Computed values

With WC, we obtain for CoCuP (F-43m) (on the lattice of CoCuAs) a mean density of states in a window of roughly ±0.2 eV centred on EF of 0.948 states/eV per atom, a ⟨vF⟩ of 3.954 10⁵ m/s and a highest spin moment of any atom of 0.001 Bohr magnetons.
With mBEEF, we obtain for ordered Mg0.4Cd0.6Se0.8Te0.2 (No. 44) (remark: doubtful: it includes the strain energy of another functional's geometry) an E_form of -0.92 eV/atom.
With TASK, we obtain for Cd1 O3 Sr2 (No. 139) (remark: doubtful) a reciprocal of the direction-averaged inverse hole effective mass of 1.347 m0.
With LDA, we obtain for C4 Hf2 V1 W1 (No. 12) (at the lattice parameters of Hf2NbWC4) a mean density of states in a window of roughly ±0.2 eV centred on EF of 0.395 states/eV per atom.
With r²SCAN, we obtain for Ba1 Pd1 Sn2 (No. 63) an E_form of -0.75 eV/atom.
With PET-OMAD-S (machine-learned potential), we obtain for Pd4AuIn (C2/m) (remark: without LO-TO splitting) a maximum zone-center phonon frequency (no LO-TO splitting) of 198 cm⁻¹.
With GGA-PBEsol, we obtain for Co1 Ru3 Ti3 W1 (No. 99) a net magnetic moment μ of 0.20 μB per atom.
Calculations on NdNb2Al4 (I4/mmm) with PBEsol+U yield a net magnetic moment μ of 0.02 μB per atom.
With vdW-DF-cx, we obtain for Cl3 Cs1 K2 (No. 164) a theoretical E_gap of 5.25 eV.
With rev-vdW-DF2, we obtain for Br2 I2 Sn1 (No. 15) (at a pressure of 1 GPa) (remark: doubtful) a me* of 0.53 m0.
Calculations on Pt1 Se8 Sn2 V1 (No. 156) with LDA yield a theoretical E_gap of 0.00 eV.
With PET-MAD-S 1.6 (machine-learned potential), we obtain for Ru2 Ta1 Ti1 (No. 51) ((010) biaxial strain, ε = +0.5%) an E_strained − E_unstrained of 0.741 meV/atom and an average of the two in-plane principal stresses (tension taken as positive) of 1.524 GPa.
Calculations on Cl6 K1 Tc1 (No. 166) with GGA-PBEsol (remark: without LO-TO splitting) yield a maximum zone-center phonon frequency (no LO-TO splitting) of 366 cm⁻¹.
Calculations on Cr1 Cs2 F6 Tl1 (No. 225) with r²SCAN yield a bulk modulus K of 42 GPa.
Calculations on Mo1 S4 Ta1 (No. 187) (ε = -1.5% along [0001], all other strain components zero) with r2SCAN-L yield a mean density of states in a window of roughly ±0.2 eV centred on EF of 0.413 states/eV per atom.
With r²SCAN, we obtain for Ba1 Pd2 S4 (No. 11) ((001) biaxial strain, ε = +1.6%) a maximum distance from Pd to its first-shell neighbors of 2.352 angstrom and a strain along the (001) plane normal of -1.854 %.
Calculations on Ba3 S6 Ta1 (No. 12) with LDA yield a mean density of states in a window of roughly ±0.2 eV centred on EF of 0.832 states/eV per atom.
Calculations on Au1 Bi1 Pb1 Se3 (No. 11) with GGA-PBEsol yield a mass density of 8.818 g/cm^3, a mean nearest-neighbour distance of 2.799 angstrom, a conventional unit-cell parameter β of 102.7 ° and an average of the 10 shortest interatomic distances from the Pb site of 3.387 angstrom.
With GGA-PBEsol, we obtain for Mo2 Ta2 W3 (No. 166) an atomic volume of 16.0 Å^3/atom.
With PET-OMAD-S (machine-learned potential), we obtain for Mg2 Pb2 Se5 Sn1 (No. 139) (at a pressure of 8 GPa) an atomic volume of 22.2 Å^3/atom.
Calculations on ordered Mg0.5Zn1.5La (No. 123) (+3% [110]/[001] shear strain) with SCAN+rVV10 yield a mean density of states in a window of roughly ±0.2 eV centred on EF of 0.759 states/eV per atom.
With PET-OMat-S (machine-learned potential), we obtain for ordered Cd0.6Zn0.4Te0.8Se0.2 (No. 8) (at a pressure of 1.5 GPa) an atomic volume of 31.0 Å^3/atom.
Calculations on Co2 Fe5 (No. 12) (under uniaxial strain of -1.5% in the [010] direction) with GGA-PBEsol yield a net magnetic moment μ of 2.26 μB per atom.
With HSE06, we obtain for Zn4SSe3 (Pm) a total-energy difference E − E(ordered Pmn21) of 3.058 meV/atom.